Calculations on Bi₃GaS₃Te₃ in #6 (same cell size and shape as Bi₃SbS₃Te₃) with r2SCAN+rVV10 yield an effective mass of electrons of 0.34 m_0.
Calculations on BaCaMnO₄ in #42 with r2SCAN meta-GGA (remark: doubtful) yield an effective mass of electrons of 0.40 m_0.
Calculations on C₂H₆Zn in #14 with HSE06+D3(BJ) yield an effective mass of electrons of 0.73 m_0.
With DFT-LDA, we obtain for Au₂GeSe₃ in #36 (under biaxial strain of -0.75% in the (100) plane) an effective mass of electrons of 0.41 m_0.